formula & symmetry & system & functional & V/N [Å^3/atom] \\
\hline
trigonal WTiZrTe6 & P312 & - & r2SCAN+rVV10 & 27.7 \\
trigonal Al10WTi & P312 & +1.5% equibiaxial strain in (0001) & MACE-MPA-0 (machine-learned potential) & 15.7 \\
tetragonal CuAu3Sc4 & P4/mmm & - & r²SCAN & 18.8 \\
tetragonal MoIn2O6 & I-42m & - & PBEsol & 12.9 \\
orthorhombic W6NbTa & Cmmm & - & PET-OMAD-S (machine-learned potential) & 16.1 \\
monoclinic LuLaCl2Br4 & C2 & - & SevenNet-l3i5+D3(BJ) (machine-learned potential) & 34.4 \\
MgGeAs2 & I-42d & +2.4% biaxial strain in the (100) plane & PBEsol & 25.2 \\
orthorhombic ZrCu2Te3 & Imm2 & - & r²SCAN & 28.8 \\
tetragonal Zn2CoMn & P4/mmm & - & PBEsol & 12.2 \\
tetragonal Ga2ZnAu9 & P4/mmm & - & PBEsol & 16.7 \\
tetragonal Al5PtCu4 & P4/mmm & - & HSE06 & 13.6 \\
Cs2I3BrF2 & I4mm & - & r²SCAN & 38.0 \\
tetragonal SnIn4Au2 & I4mm & -2.4% strain applied along the [001] axis & PET-OMat-S (machine-learned potential) & 24.8 \\
AgGa6Sn & Cmmm & Cmmm order & PBEsol & 18.7 \\
tetragonal MnRuLaSi2 & I-4m2 & - & PET-OMat-S (machine-learned potential) & 17.6 \\
rhombohedral CuPdPt2Mg4 & R-3m & - & HSE06 & 15.6 \\